Formula, System, Theory, Remark, ⁷³Ge principal hyperfine coupling constant of smallest magnitude [MHz], Germanium-73 hyperfine tensor eigenvalue with the middle absolute value [MHz], ⁷³Ge A-tensor eigenvalue of largest magnitude [MHz]
germanium, "Sn-H pair (Sn_Ge–H_i), at the measured lattice, charge 0, spin 1/2, about C3v symmetry, nucleus: Ge with 3 Ge at 2.43 to 2.45 Å and 1 Sn at 2.60 Å, 2.6 Å from the atom with the most spin, mean of 3 alike", HSE06 hybrid DFT, "this charge is never the stable one; sensitive to the k-mesh; rough, as it's sensitive to the k-mesh; the isotropic part lacks core polarization", -3.55, -3.98, -8.25